Calculated properties

Formula & Space group & System & Theory & Remark & Result \\
\hline
α-quartz SiO2 & P3221 & carbon–copper complex (C_O–Cu_i) & r2SCAN & C_O–Cu_i(+3) may not be converged; the host may rearrange around C_O–Cu_i(+3) & binding energy (positive if they attract) (C_O(+2) + Cu_i(+1) → C_O–Cu_i(+3)) -1.25 eV \\
monoclinic HfO2 & - & carbon–tungsten complex (CO–WHf) & HSE06 & the host may rearrange around C_O–W_Hf(+7); C_O–W_Hf(+7) may not be converged; C_O–W_Hf can rearrange into a lower defect & binding energy (positive if they attract) (C_O(+5) + W_Hf(+2) → C_O–W_Hf(+7)) -1.20 eV \\
monoclinic ZrO2 & - & strontium–fluorine complex (Sr_Zr–F_i) & PBE0 & Sr_Zr–F_i(0) can rearrange into a lower defect; the host may rearrange around Sr_Zr–F_i(0); Sr_Zr–F_i can rearrange into a lower defect; the host may rearrange around Sr_Zr(0); the host may rearrange around F_i(0); F_i can rearrange into a lower defect & binding energy (positive if they attract) (Sr_Zr(0) + F_i(0) → Sr_Zr–F_i(0)) 1.67 eV \\
ordered Hf0.5Zr0.5O2 & Pc & strontium–yttrium complex (SrHf–YZr), long-range-ordered alloy & HSE06 & the host may rearrange around Sr_Hf–Y_Zr(+1); the host may rearrange around Sr_Hf(+2); the host may rearrange around Y_Zr(+1) & binding energy (positive if they attract) (Fermi level at the host's own trapped hole's level) -0.01 eV \\